Simulation summary

TiNbSi2 (Pmmm), +1.5% uniaxial strain along [010] by LDA => lowest zone-center optical phonon frequency (negative if imaginary) -74.55 1/cm
Co3 Pd2 Pt2 (I4/mmm) by EAM (force field) (remark: doubtful: it relaxed to a cell whose proportions differ from the given one's by over 8%) => lowest zone-center optical phonon frequency (negative if imaginary) 63.53 1/cm
ordered Mg0.5Zn0.5O (P-6m2), -0.8% axial strain in the [0001] direction by rigid-ion Morse (force field) => lowest zone-center optical phonon frequency (negative if imaginary) 221.7 1/cm
Sn3 Y1 (Fm-3m), pressure: 2 GPa by PET-OMat-S (machine-learned potential) => lowest zone-center optical phonon frequency (negative if imaginary) 72.99 1/cm
Cl4 Pd1 Tl2 (P4/mmm) by MACE-MPA-0 (machine-learned potential) => lowest zone-center optical phonon frequency (negative if imaginary) 18.24 1/cm
CoCO3 (R-3c), +3% uniaxial strain along [0001] by GGA-PBE => lowest zone-center optical phonon frequency (negative if imaginary) 158.2 1/cm
Hf1 O6 Sr2 Zr1 (P4mm) by GGA-PBEsol => lowest zone-center optical phonon frequency (negative if imaginary) 49.13 1/cm
Hg2 S3 Se1 Zn2 (P3m1) by SevenNet-0 (machine-learned potential) => lowest zone-center optical phonon frequency (negative if imaginary) 19.17 1/cm
ScInAl2N4 (I-4), -1% biaxial strain in the (001) plane by GGA-PBEsol => lowest zone-center optical phonon frequency (negative if imaginary) 181.7 1/cm, mean electronic dielectric constant ε∞ 5.992, directionally averaged long-wavelength refractive index 2.448, birefringence (ne − no) -0.053
Ag2 C1 Mg2 S1 (P4mm) by GGA-PBEsol => lowest zone-center optical phonon frequency (negative if imaginary) -74.97 1/cm
thortveitite-type Mg2As2O7 (C2/m), +3% biaxial strain in the (010) plane, other dimensions held by PET-OMat-S (machine-learned potential) => lowest zone-center optical phonon frequency (negative if imaginary) -88.34 1/cm
LiH2N (Fddd) by PBE+D3(BJ) => lowest zone-center optical phonon frequency (negative if imaginary) -85.81 1/cm, mean electronic dielectric constant ε∞ 2.813, directionally averaged long-wavelength refractive index 1.677
zinc blende indium(III) phosphide, -0.5% axial strain in the [110] direction by GGA-PBE => lowest zone-center optical phonon frequency (negative if imaginary) 290.5 1/cm
LaSO (Cmce), +1.5% uniaxial strain along [100], other dimensions held by r²SCAN => lowest zone-center optical phonon frequency (negative if imaginary) 100.5 1/cm
hexagonal-diamond germanium (P63/mmc), pressure: 1.5 GPa by PET-MAD-S 1.6 (machine-learned potential) => lowest zone-center optical phonon frequency (negative if imaginary) 59.73 1/cm
I1 P1 Pb1 Sr1, sheet by PET-OMat-S (machine-learned potential) => lowest zone-center optical phonon frequency (negative if imaginary) 48.53 1/cm
HfZrN2 (P-6m2) by GGA-PBE => lowest zone-center optical phonon frequency (negative if imaginary) 146.2 1/cm
Bi1 Co2 Ti1 (Fm-3m) by r²SCAN => lowest zone-center optical phonon frequency (negative if imaginary) -96.50 1/cm
B2 NiAl (Pm-3m), +1.2% uniaxial strain along [001] by EAM (force field) => lowest zone-center optical phonon frequency (negative if imaginary) 321.4 1/cm
C1 N1 Ta4 (P31m) by SevenNet-0 (machine-learned potential) => lowest zone-center optical phonon frequency (negative if imaginary) 61.84 1/cm
ordered Si0.5Ge0.5 (P3m1), -1.5% axial strain in the [1-100] direction by Tersoff (force field) => lowest zone-center optical phonon frequency (negative if imaginary) 81.48 1/cm
TaNbP2 (Imm2) by PET-OMat-S (machine-learned potential) => lowest zone-center optical phonon frequency (negative if imaginary) 156.2 1/cm
InAlAsSb (P3m1) by PBE+rVV10L => lowest zone-center optical phonon frequency (negative if imaginary) 39.33 1/cm
Mo1 S2 Se2 W1 (P-6m2) by PBE+D3(BJ) => lowest zone-center optical phonon frequency (negative if imaginary) 32.59 1/cm
Cs2BrI (P4/mmm) by PET-OMAD-S (machine-learned potential) => lowest zone-center optical phonon frequency (negative if imaginary) 20.90 1/cm
SnSSe, sheet by MACE-MPA-0 (machine-learned potential) => lowest zone-center optical phonon frequency (negative if imaginary) -52.31 1/cm
As1 Ga2 In1 Sb2 (Imm2) by PET-OMat-S (machine-learned potential) => lowest zone-center optical phonon frequency (negative if imaginary) 52.47 1/cm
Cs2S (caesium sulfide) (Fm-3m) by GGA-PBE => lowest zone-center optical phonon frequency (negative if imaginary) 59.46 1/cm, mean electronic dielectric constant ε∞ 3.462
CsBiF6 (cesium hexafluorobismuthate) (R-3) by LDA => lowest zone-center optical phonon frequency (negative if imaginary) 80.03 1/cm, mean electronic dielectric constant ε∞ 2.583, directionally averaged long-wavelength refractive index 1.607, birefringence (ne − no) 0.003
alpha-quartz SiO2 (P3121), +2% biaxial strain in the (0001) plane by non-SCC DFTB (tight binding) => lowest zone-center optical phonon frequency (negative if imaginary) 96.82 1/cm
Ag3 In1 (P-3m1) by GGA-PBEsol => lowest zone-center optical phonon frequency (negative if imaginary) 50.88 1/cm
Mg6 Se7 Zn1 (R-3m) by SevenNet-0 (machine-learned potential) => lowest zone-center optical phonon frequency (negative if imaginary) 30.27 1/cm